First-principles data

Calculations on V_O with added N near the a-SiO$_2$/a-InGaZnO$_4$ interface (model 2) (in the amorphous InGaZnO$_4$, 6.6 Å away from interface 1) with TASK (remark: one site in one model; a metastable level in HSE06; includes a wider rearrangement of the stack; an unsure charge correction; the same calculation in HSE06 missed its lab check) yield a transition level above valence band of amorphous InGaZnO4 (+4/+3) of 1.17 eV.